{"compound": "OH- and H-passivated Si(100)-2×1 with one of each per dimer, lined up on opposite sides of the dimer row", "system": "reaction O-H* + O-Ti(NMe2)3* → (O)2Ti(NMe2)2* + HNMe2 (later ligand exchange; following O-H* + Ti(NMe2)4 → O-Ti(NMe2)3* + HNMe2; the grafted Ti is bonded to one O of the surface), 1.18 nm² cell", "method": "HSE06-D3(BJ)//r2SCAN+rVV10 with a ωB97M-V cluster correction", "remark": "not checked against measurements; may be largely strain", "energy of reaction including desorption of the gaseous product [eV]": -0.10, "ΔE to the adsorbed products (before desorption) [eV]": -0.52, "energy of desorption of the volatile reaction product [eV]": 0.42}
{"compound": "otherwise H-covered diamond(111)", "system": "reaction PH2* → PH* + H* (decomposition of an adsorbed fragment; the group's H moves to a surface C atom that is two bonds from its site) at two neighbouring top atoms (C-PH2 and bare C), 0.88 nm² cell", "method": "HSE06-D3(BJ)//r2SCAN+rVV10 with a ωB97M-V cluster correction", "remark": "not checked against measurements", "energy change of the reaction [eV]": -0.88}